DFT results

At the PBEsol ΔSCF on r2SCAN+rVV10 geometries level, a Ta atom (in C8H24N4Ta; bonded to 4 N, and to Ge of the surface) of reacted Ta(NMe2)5 (split into C8H24N4Ta (on Ge) and C2H6N (on Ge)) on bare Ge(100), with buckled dimers (p(2×2)) (coverage 0.78 per nm²) (remark: not checked against measurements; other products may be lower; less sure, as electrons probably drifted into a level that the hole pulls down; less sure for a transition metal in a compound) shows a Ta 4f7/2 binding energy shift with respect to the Ta atom bonded to 5 N in Ta(NMe2)5 vapour of -0.01 eV.
According to PBEsol ΔSCF on r2SCAN+rVV10 geometries, a surface Ta atom (bonded to 5 N, and to Cl of the adsorbate; 0.6 Å below the adsorbate-free surface's top heavy atom; one of 3 alike) beside intact adsorbed SiHCl3 on bare cubic TaN(100), distorted (coverage 0.65 per nm²) (remark: its lab check passed, but had no case like this; the thin slab distorts; the surface is metastable, as it has a lower form; partly dissociated, with a bond stretched by over 18%; the slab is probably too thin, so it may be 0.4 eV off; at best metastable, as a reacted form is lower) has a Ta 4f7/2 BE shift from the substrate signal of -0.07 eV.